When Hf₇Pt₂N₆ in P6₃/mmc is calculated with r2SCAN meta-GGA, the ΔEf is -1.54 eV per atom.

We ran r2SCAN meta-GGA on the (11-2) surface of BaLaMgSbO6 in Pc and found that its surface formation energy is 1.31 J/m^2.

We ran r2SCAN meta-GGA on a neutral Al vacancy in Al12Hf35N25 in C2/m (Al-rich) and found that its E_form is 0.86 eV.

We ran r2SCAN meta-GGA on Ni₂MgH₃ in I4/mmm and found that its shear modulus G is 32 GPa and its Young's modulus is 90 GPa.

We ran HSE06 hybrid DFT on Nb₆Mg₃O₁₁ in P3̄m1 and found that its magnetic moment is 0.00 Bohr magnetons per atom.

We ran r2SCAN meta-GGA on Pd₃Th₃Sb₄ in I4̄3d and found that its magnetic moment is 0.00 Bohr magnetons per atom.

We ran r2SCAN meta-GGA on TiHf₂MgN₄ in P3̄m1 and found that its B0 is 253 GPa.

When Mn5GaN2 in Cmmm is calculated with r2SCAN meta-GGA, the shear modulus G is 70 GPa and the Young's modulus is 174 GPa.